triclinic BaC3P3O9NH10 (P-1) / diffusion Monte Carlo on cohesion (with LDA's fixed nodes, against r2SCAN) / cohesive energy correction ΔE_coh from diffusion quantum Monte Carlo 0.00 eV/atom
rhombohedral Bi2MnTe4 (R-3m) / r2SCAN+rVV10 / shear elastic modulus 19 GPa / E 47 GPa
monoclinic F2Ru3S5 (P2_1/c) / r2SCAN+rVV10 / calculated band gap 0.00 eV
triclinic GeLa2MgO6 (P-1) / r²SCAN / formation energy per atom -3.08 eV/atom